Computed values

r²SCAN+rVV10 run on NbOI2-type NbOCl2 monolayer, at +2% strain along the halogen-bridged axis with the other axis held, uniform polarization reversal at fixed lattice, s is the path length over all atoms (remark: not checked against measurements) finished: energy relative to the start at s = 0.05 Å = 3.3 meV per 8-atom cell, energy relative to the start at s = 0.08 Å = 11.2 meV per 8-atom cell, energy relative to the start at s = 0.14 Å = 18.9 meV per 8-atom cell, energy relative to the start at s = 0.21 Å = 9.7 meV per 8-atom cell, energy relative to the start at s = 0.25 Å = 7.2 meV per 8-atom cell